DFT results

Compound, Space group, Case, Theory, Result
BaP8, P-1, "gap: HSE06, wavelength: 589, thickness: 500", r2SCAN meta-GGA, theoretical Kane energy of the transition across the least direct gap 0.37 eV
Li2GeSeS2, Cmc2_1, -, r2SCAN+rVV10, theoretical Kane energy of the transition across the least direct gap 0.11 eV
hexagonal GST, -, -, r2SCAN+D4, theoretical Kane energy of the transition across the least direct gap 6.59 eV; theoretical height of the onset of absorption above the band gap 0.11 eV
NaAg3O2, Ibam, -, r2SCAN meta-GGA, theoretical Kane energy of the transition across the least direct gap 0.00 eV
NbOBrCl, C2, "gap: HSE06, wavelength: 589, thickness: 500", r2SCAN+rVV10, theoretical Kane energy of the transition across the least direct gap 0.00 eV
Rb2SeBr4, P4/mmm, -, r2SCAN+rVV10, theoretical Kane energy of the transition across the least direct gap 0.00 eV
KGa5Sn8O16, I-4, -, r2SCAN meta-GGA, theoretical Kane energy of the transition across the least direct gap 1.09 eV
PdIBr, P2_1/c, -, r2SCAN+rVV10, theoretical Kane energy of the transition across the least direct gap 0.63 eV
Ca3AsCl3, I4_132, -, r2SCAN meta-GGA, theoretical Kane energy of the transition across the least direct gap 0.31 eV
Ca2TaN3, C2/m, "gap: HSE06, wavelength: 589, thickness: 500", r2SCAN meta-GGA, theoretical Kane energy of the transition across the least direct gap 1.77 eV
Cd2ZnTe3, Cmc2_1, -, r2SCAN+rVV10, theoretical Kane energy of the transition across the least direct gap 8.28 eV; theoretical height of the onset of absorption above the band gap 0.08 eV
CaHgO2, R-3m, -, r2SCAN+rVV10, theoretical Kane energy of the transition across the least direct gap 0.00 eV
Ge2As2Te, Cc, -, r2SCAN+rVV10, theoretical Kane energy of the transition across the least direct gap 0.24 eV; theoretical height of the onset of absorption above the band gap 0.56 eV
K2SnO2, P2_12_12_1, -, r2SCAN+rVV10, theoretical Kane energy of the transition across the least direct gap 1.64 eV
cubic Cs2CuSbCl6, -, -, r2SCAN+rVV10, theoretical Kane energy of the transition across the least direct gap 1.03 eV
TaNbO5, I4/mmm, -, r2SCAN meta-GGA, theoretical Kane energy of the transition across the least direct gap 0.00 eV